chalcopyrite As2CdSn, uniaxial strain ∥ [100]: +2%, transverse dimensions constant by MACE-MPA-0 (machine-learned potential) → E_strain 2.168 meV/atom, uniaxial tensile stress (negative in compression) 1.160 GPa
Ge2Ni6Si (space group #189) by DFT (PBEsol) → unit-cell parameter a 6.407 Å, cell length c 2.857 Å, ρ 8.591 g/cm³, mean nearest-neighbour (NN) spacing 2.329 Å